Simulation summary

Compound & Case & Functional & Remark & Defect transition level above the valence band of GaN for charge +1 → 0, without lattice relaxation after the transition [eV] & E$_{relax}$ after vertical transition (+1 → 0) [eV] & Total mass-weighted displacement, +1/0 [amu^½ Å] \\
\hline
near-interface O_i at the GaN(0001)/Al$_2$SiO$_5$ interface & 0.0 Å into the amorphous Al2SiO5 from interface 2, the N face, (000-1), of GaN against Al2SiO5, bonded to 1 Al + 3 Ga at charge +2, bonded to 1 Ga + 2 Si at charge -2 & HSE06 & one site in one model; a metastable level; its depth differs with its charge; this method missed its lab check; includes rebonding & 2.39 & 2.16 & 9.0 \\